Calculated properties

rock salt ZnO, fully relaxed cell; r2SCAN+rVV10; mean Bader charge of Zn 1.34 e; mean Bader charge of O -1.34 e